* low-density amorphous InGaZnO$_4$ (mass density 5.53 g/cm³) containing an O_i defect, in the -1 charge state, where oxygen bonds to gallium at 1.96 Å and to indium atoms at 2.05 and 2.14 Å: DFT-r2SCAN (remark: a learned potential made the glass; a lower form of another sort isn't counted) Bader charge on that O atom -1.22 e
* hafnium zirconate (HfZrO$_4$) [Pc], aluminum–vacancy complex (Al$_{Hf}$–V$_{O}$), polar orthorhombic phase, Hf and Zr in alternate (001) planes, charge +2, spin 1/2, on the O site with 2 Hf and 2 Zr at a mean 2.19 Å, about C1 symmetry, nucleus: Zr with 6 O at 2.01 to 2.23 Å, 3.22 Å from the atom with the most spin: DD-PBE0 on HSE06 geometries (remark: the isotropic part is numerically unsure by about 3 MHz; the isotropic part lacks core polarization) a$_{iso}$(⁹¹Zr) 2.99 MHz
* F at an interstitial site in amorphous In-Ga-Zn oxide (In:Ga:Zn = 2:3:1 at. ratio), site average, E$_F$ at the conduction-band edge, referenced to ½F$_2$: DD-PBE0 (remark: a learned potential made the glass; not checked against measurements) formation energy of the defect in the -1 charge state -3.64 eV
* clean Ru(0001), C atom (in C10H10ClHf; bonded to H, 2 C and Hf, and to Ru of the surface; one of 2 alike) of reacted HfCp2Cl2 (split into C10H10ClHf (on Ru) and Cl (on Ru)), adsorbed at a surface density of 0.99 × 10¹⁴ per cm²: PBEsol ΔSCF on r2SCAN+rVV10 geometries (remark: not checked against measurements; other products may be lower) core-level C 1s binding-energy shift (relative to C bonded to H, 2 C and Hf in gaseous HfCp2Cl2, after adding the adsorbate-free surface's work function) -0.76 eV